Formula; Theory; Result
TaC/HfO₂/SiO₂ (t_HfO₂ = 2.5 nm, t_SiO₂ = 0.5 nm, O plane with 3 N, contact plane with 4 Mo); VASP (PBE); "Vth 0.148 V; log₁₀ of the gate current density J_g -5.16 A/cm²; gate effective work function 4.35 eV"
TiN-gated HfO₂/SiO₂ bilayer (2.75 nm/0.4 nm) containing 2 cap-plane Y along with 3 O-plane and 4 contact-plane vacancies; our DFT code (r²SCAN); "Vth 0.291 V; log₁₀ of the gate current density J_g -6.44 A/cm²; channel charge per unit area 6.77 10¹²/cm²; gate effective work function 4.49 eV"
VN-gated HfO₂/SiO₂ bilayer (1.8 nm/0.7 nm) containing 1 cap-plane Al along with 3 O-plane and 4 contact-plane vacancies; our DFT code (LDA); "Vth 0.275 V; log₁₀ of the gate current density J_g -3.78 A/cm²; gate effective work function 4.48 eV; work of separation 9.23 J m-2"
ZrN on 2.3 nm HfO2 and 0.7 nm SiO2, cap plane with 2 Al, oxygen plane with 3 vacant, contact plane with 4 vacant, second plane with 1 O; VASP (PBE); "Vth 0.385 V; channel charge per unit area 4.21 10¹²/cm²; gate effective work function 4.60 eV"
WC/HfO₂ (2.4 nm)/SiO₂ (0.7 nm) with 1 Sc in the cap plane and 3 N in the oxygen plane; our DFT code (PBE); "Vth 0.311 V; log₁₀ of the gate current density J_g -6.71 A/cm²; gate effective work function 4.52 eV; work of separation 6.96 J m-2"
HfN on 2.6 nm HfO2 and 0.5 nm SiO2, oxygen plane with 3 N, contact plane with 2 Ga, second plane with 3 C and 1 vacant; our DFT code (PBE); "Vth -0.287 V; log₁₀ of the gate current density J_g -3.48 A/cm²; gate effective work function 3.92 eV; work of separation 5.42 J m-2"
MoC/HfO₂/SiO₂ (t_HfO₂ = 1.8 nm, t_SiO₂ = 0.4 nm, 1 Sc at cap plane, 3 N at O plane, 2 Re at contact plane); VASP (PBE); "Vth 0.450 V; log₁₀ of the gate current density J_g -2.78 A/cm²; gate effective work function 4.64 eV"
TiC-gated MOS stack of 1.8-nm-thick HfO₂ on 0.7-nm-thick SiO₂ incorporating 3 N at the oxygen plane, 4 Al at the contact plane and 2 B at the second atomic plane; our DFT code (PBE); "Vth 0.179 V; log₁₀ of the gate current density J_g -3.35 A/cm²; gate effective work function 4.38 eV; work of separation 5.59 J m-2"